stack of two identically oriented BN monolayers gliding from the Ab Bc to the Ab Ca arrangement, biaxial strain of +2%, stacking sequence read from the bottom up, capital letters denote anions; rev-vdW-DF2 (remark: not checked against measurements; sensitive to the choice of valence shells); interlayer binding energy per unit area: 19.64 meV/Å^2; sliding activation barrier E_a: 4.56 meV per unit cell; barrier height per unit area along the sliding path: 0.804 meV/Å^2; interlayer shear strength: 271 MPa
electron-impact cracking of ReOCl gas to ReCl⁺ + O + 2e⁻; PBE0-D3(BJ)//ωB97X-D3(BJ) (remark: not checked against measurements; includes a large, rough spin-orbit shift); 0 K thermochemical limit for the reaction: 14.32 eV
an extra Ru atom in organosilicate glass (SiCOH) with two methyl groups to three Si, charge 0, mean over cells; r²SCAN (remark: the glass is a bond-switching model); Ru Bader charge, initial configuration of migration: 0.23 e; initial-state total magnetic moment for migration: 0 μ_B; distance between Ru and the closest neighboring atom in the initial configuration for migration: 1.54 Å; strain energy of the glass in the initial state of migration: 7.72 eV
Ga dopant on the Zn sublattice at the (10-10)-plane 180° domain wall in wurtzite ZnO, zigzag-type IDB*, defect charge state +1, defect coverage of one per 101 Å² of wall, planar wall displacement; r2SCAN+rVV10 (remark: not checked against measurements); domain-wall propagation barrier in the absence of the defect, at equal wall area: 1.500 eV
reaction I2* → 2 I* on Ni-terminated δ-Ni2Si(100) (axes b < a < c); harmonic transition-state theory on optB88-vdW//rev-vdW-DF2 (remark: the same calculation in rev-vdW-DF2 missed its lab check on barriers; the saddle is mainly another motion than the bond's breaking; a reactant or product has no intact minimum); log10 of the reverse rate constant in s⁻¹ at 300 °C, per site at unit coverages: -9.6
chlorine loss from adsorbed SiClOH (SiClOH* → SiOH* + Cl*) on the Mo/Si-terminated (110) slab of tetragonal MoSi2; rev-vdW-DF2 (remark: not checked against measurements); ΔE_rxn (species adsorbed separately): -0.23 eV
fcc Rh(111)/C/fcc Rh(111) junction with 7.1 C atoms per nm², listed from the bottom up, close-packed rows parallel, the two leads twinned; r2SCAN + Landauer transport (remark: this method missed its lab check on sharp joins of pure metals; an idealized interface; it has moments that may be an artifact); area-normalized resistance: 0.380 fΩ m²; 1 − T̄ (T̄ = mean electron transmission probability): 45.2 %; area-normalized Landauer conductance: 1.190 ×10¹⁵ S/m²
a-HfO2 with an OH site density of 6.7 sites/nm², reaction O-H* + HfCp(NMe2)3 → O-Hf(C5H5)(NMe2)2* + HNMe2 (HfCp(NMe2)3 = (cyclopentadienyl)tris(dimethylamido)hafnium) at a full inhibitor layer of aniline (bound by aniline + OH* → C6H6N* + H2O; 4.2 per nm²), 1.19 nm² supercell; r2SCAN+rVV10 (remark: a surface atom is drawn up, over an unknown barrier; an unconfirmed saddle; one patch of a glass that a learned potential made); net Bader charge of the reacting O atom at the TS: -1.24 e; net Bader charge of the reacting H atom at the TS: 0.45 e; net Bader charge of the reacting Hf atom at the TS: 2.38 e; net Bader charge of the reacting N atom at the TS: -1.18 e
potassium–osmium neutral-atom pair in isolation, lowest electronic state obtained, classical binary collision, repulsive part of the potential only, energy in the centre-of-mass frame; scalar-relativistic MP2 (remark: not checked against measurements); cross section for momentum transfer at an energy of 100 eV: 4.14 Å²; cross section for momentum transfer at an energy of 300 eV: 2.63 Å²; cross section for momentum transfer at an energy of 1000 eV: 1.46 Å²
gaseous AlMe2(iBu), name: isobutyldimethylaluminium; ωB97X-D3(BJ); zero point energy (ZPE): 5.248 eV
gaseous trimethyl(pyrrolidino)silane (SiMe3(NC4H8)), C atom (bonded to 2 H, N and C; one of 2 alike), isolated molecule; HSE06 ΔSCF on r2SCAN+rVV10 geometries; C 1s photoelectron peak position on a vacuum-referenced binding-energy scale calibrated with one experimental line: 291.04 eV; C 1s core-level shift with respect to C bound to 4 H atoms in gaseous CH4: 0.20 eV
alpha-quartz silica, pair made of a boron-on-silicon substitution and a tin-on-silicon substitution, charge 0, spin 1/2, about C1 symmetry, nucleus: Sn with 4 O at 1.90 to 1.97 Å, part of the defect, 1.97 Å from the atom with the most spin; HSE; N↑ − N↓ in the atom's Voronoi cell: -0.001 electrons; s-projected spin magnetization within the atom's PAW sphere: -0.004 electrons; local p-channel spin population (PAW-sphere projection): -0.005 electrons; d-orbital spin population in the atom's PAW sphere: 0.007 electrons; f-orbital spin population in the atom's PAW sphere: 0.003 electrons
anatase-phase TiO2, (001) thin film, +1% in-plane biaxial strain, I41/amd, ideal anatase cell setting with a ≤ b; LDA (remark: not checked against measurements); a-axis lattice constant: 3.780 Å; cell length b: 3.780 Å; lattice parameter c: 9.319 Å; V_cell/Z: 33.29 Å³
low-density amorphous InGaZnO4 (4.75 g/cm³), O atom (bonded to 2 In and 1 Ga; 3.15 Å from the defect) at an O vacancy holding one H (charge -1; as H on metal; the missing O was bonded to 3 In; nearest metals In at 2.0 Å, In at 2.2 Å, In at 2.3 Å, Ga at 3.2 Å and Zn at 3.6 Å); HSE06 on r2SCAN geometries (remark: such values missed their lab check; a learned potential made the glass; it may ionize in a larger cell; metals trap two of the electrons, and in HSE06 such forms are almost never as stable as charge +1; the sign means little, as η is near 1); oxygen-17 quadrupolar coupling C_Q: -4.04 MHz
acid ionization of [Zn(C2O4)(H2O)4] to [Zn(C2O4)(OH)(H2O)2]⁻ and H⁺ with loss of H2O in aqueous solution, ligand, in any protonation state: oxalate; DLPNO-CCSD(T)/CBS//B3LYP-D4 plus ωB97M-V/SMD solvation with no outer waters and a literature proton hydration energy (remark: the same calculation in ωB97M-V/SMD missed its lab check; the method's mean absolute error on like measurements is 4.4 log units); pKa value at 25 °C: 9.0
O at the Σ3 (112)[1-10] twin (coherent, symmetric tilt) in bcc Mo, interstitial, 8.22 solute atoms/nm²; r²SCAN; nearest-neighbour O–Mo spacing (minimum): 2.08 Å; q_Bader(O solute): -1.28 e; expansion normal to the boundary relative to the clean boundary: 0.51 Å
gas-phase dissociation Te(tBu)F → TeF + tBu; CCSD(T)//ωB97X-D3(BJ) (remark: not checked against measurements); BDE(0 K): 2.17 eV
added Ta atom in a-Ru50Ta50, geometry-optimized from the largest cavities, site average; r²SCAN (remark: this method missed its lab check; a learned potential made the glass; single hops understate the barrier to diffusion); lowest barrier for a single hop: 1.29 eV
bare Cu(111), Si atom (bonded to 3 H, and to 2 Cu of the surface; one of 2 alike) of intact adsorbed Si3H8, coverage 1.14 per nm²; r2SCAN on r2SCAN+rVV10 geometries (remark: partly dissociated, with a bond stretched by over 18%); Bader atomic charge q(Si) in the electronic ground state: 1.79 e; Bader atomic charge q(Si) in the core-hole final state, hole charge counted: 0.79 e; ΔN_Bader of the adsorbate (core-hole state minus ground state, overestimates charge transfer): 1.08
the gas-phase reaction Nb(NtBu)Et3 → Nb(NtBu)Et2 + Et; ωB97M-V//PBE0-D3(BJ) (remark: not checked against measurements); bond dissociation enthalpy at 298 K: 269.4 kJ/mol; reaction free energy at 298 K and 1 bar: 216 kJ/mol; reaction free energy at 500 K and 1 bar: 178 kJ/mol; reaction free energy at 700 K and 1 bar: 139 kJ/mol
solid Nb(C7H7)(C5H4Me) (C7H7 has SMILES C1=CC=C[CH-]C=C1), hypothetical molecular crystal built by substitution into the Ta analogue's structure, P21/c, 4 f.u. per primitive cell; rev-vdW-DF2; mean Nb-C bond length: 2.352 Å; shortest non-bonded C...H distance between molecules: 2.56 Å; nearest H–H distance between neighbouring molecules: 2.19 Å; nearest C–C distance between neighbouring molecules: 3.55 Å
short-circuited thin-film capacitor of (001)-oriented P4mm BaTiO3 contacted by the VO2 planes of two SrVO3(001) electrodes, 17 cation planes thick, ending in BaO, cubic perovskite SrVO3 strained to fit the film, abrupt single-domain model, planes counted from the interface that the polarization points away from; r2SCAN+rVV10 (remark: not checked against measurements); layer-resolved density of states at E_F for cation layer 13: 0.00025 per eV per cation; layer-resolved density of states at E_F for cation layer 14: 0.042 per eV per cation; layer-resolved density of states at E_F for cation layer 15: 0.0015 per eV per cation; layer-resolved density of states at E_F for cation layer 16: 0.22 per eV per cation; layer-resolved density of states at E_F for cation layer 17: 0.010 per eV per cation
Cu2O(100) with 5.6 bridging OH per nm² (a model of copper's native oxide), reaction Mo(C6H6)2 → Mo(C6H6)* + C6H6, 1.43 nm² cell, gas at 10 Pa; transition-state theory on HSE06-D3(BJ)//r2SCAN+rVV10 (remark: r2SCAN+rVV10 missed its lab check on sticking probabilities; a higher saddle may lie on the way; a lower path may exist; a structure isn't fully relaxed; an unconfirmed saddle; its electronic state is in doubt; with estimated vibrations); decadic logarithm of the reaction probability per incident molecule at 250 °C: -11.1
2H-tungsten diselenide, nickel interstitial defect, optimal growth conditions for doping, Ni at 0 eV on a chemical-potential scale where the pure element is 0; r2SCAN+rVV10 with HSE06 band edges (remark: a lower state may be missing; not checked against measurements); formation energy E_f of the defect with charge +1 for a Fermi level at the top of the valence band: 0.96 eV; formation energy E_f of the defect with charge 0 for a Fermi level at the top of the valence band: 1.14 eV; formation energy (E_F = E_g/2): 1.14 eV